Within rev-vdW-DF2, TaF₅* + AlCl₂* → TaF₄* + AlCl₂F* on Al₃Ta(110) (Al termination) is found to have a Ta-F bond length in the transition state (breaking bond) of 2.52 angstrom, a r(F···Al) of the newly forming bond in the transition structure of 2.57 angstrom, an imaginary frequency of the transition state (magnitude, rigid slab) of 149 cm-1, a net Bader charge of the adsorbate at the transition state of -2.59 e and a ΔE_ZPE‡ for the forward reaction of -0.01 eV.
Within rev-vdW-DF2, the surface reaction Ta(NH₂)(HF)F₃* → Ta(NH₂)F₃* + HF* on the N termination of ε-phase TaN(101̄1) (remark: freeing the products takes more than this barrier; a reactant or product has no intact minimum) is found to have a Ta-F bond length in the transition state (breaking bond) of 3.50 angstrom, an imaginary frequency of the transition state (magnitude, rigid slab) of 28 cm-1, a net Bader charge of the adsorbate at the transition state of -0.65 e and a ΔE_ZPE‡ for the forward reaction of -0.01 eV.